1. Zr₃SnO₈ in P1: r2SCAN stabilization energy due to electron self-trapping 0.37 eV, electron polaron level below the CBM 1.51 eV, E_ST (electron localised on a metal or metalloid) 0.37 eV
2. NaZnAs in P4/nmm: r2SCAN bulk modulus B_0 44 GPa